α-cristobalite SiO2(101) with 4.9 single silanols per nm², band of the Si-O stretch of O bonded to Mo and Si (mixed with the bend of OH bonded to Si; one mode per cell) at the reacting site after the step O-H* + Mo(NMe2)4 → O-Mo(NMe2)3* + HNMe2, 1.6 nm² cell | r²SCAN+rVV10 (remark: the product may have lower forms) | ⟨d⟩ of the stretching bonds 1.597 angstrom | k_∥ (Cartesian, interatomic, along the bond) 27.3 eV/Å² | share of the assigned vibration in the band 40 %